{"formula": "Eu3Bi2S4F4", "sg": "I4/mmm", "case": "sheet, 2 layers", "xc": "BEEF-vdW", "density of electronic states g(E) within roughly 0.2 eV on either side of the Fermi level [states/eV per atom]": 2.322, "spin polarization near E_F [%]": 92.68, "maximum site-projected spin moment [Bohr magnetons]": 6.550}
{"formula": "monoclinic MoV2S6", "sg": "C2/m, monoclinic", "case": "2D sheet, layer number N = 1", "xc": "HSE06+D3(BJ)", "density of electronic states g(E) within roughly 0.2 eV on either side of the Fermi level [states/eV per atom]": 0.219}
{"formula": "trigonal BiZrHfSb(11-20) surface", "sg": "P-3m1, trigonal", "case": "4.1 Å slab", "xc": "r2SCAN", "density of electronic states g(E) within roughly 0.2 eV on either side of the Fermi level [states/eV per atom]": 0.616}
{"formula": "Hf4ZnAlN2", "sg": "P-6m2", "xc": "MS0", "density of electronic states g(E) within roughly 0.2 eV on either side of the Fermi level [states/eV per atom]": 0.283}
{"formula": "tetragonal Al2VTi", "sg": "P4/mmm, tetragonal", "xc": "HSEsol", "density of electronic states g(E) within roughly 0.2 eV on either side of the Fermi level [states/eV per atom]": 0.428, "average Fermi velocity [10⁵ m/s]": 4.730}
{"formula": "YZn4Ga2", "sg": "Cmmm", "case": "(110) surface, 7.7 Å film", "xc": "PBEsol", "density of electronic states g(E) within roughly 0.2 eV on either side of the Fermi level [states/eV per atom]": 0.345}
{"formula": "tetragonal Ir4Sc2Mg2B(101) surface", "sg": "I4/mmm, tetragonal", "case": "14.0 Å slab", "xc": "GAM", "density of electronic states g(E) within roughly 0.2 eV on either side of the Fermi level [states/eV per atom]": 0.287}
{"formula": "orthorhombic SnSi3CGe3(010) surface", "sg": "Amm2, orthorhombic", "case": "12.3 Å slab", "xc": "PBEsol", "density of electronic states g(E) within roughly 0.2 eV on either side of the Fermi level [states/eV per atom]": 0.295}